r²SCAN predicts that the (110) surface of Ir2Ni (Immm, no. 71) (terminated by Ir2Ni over Ir2Ni) has an outward displacement of the outermost Ni atoms relative to the slab centre of -0.02 Å and an outward displacement of the outermost Ir atoms relative to the slab centre of -0.05 Å.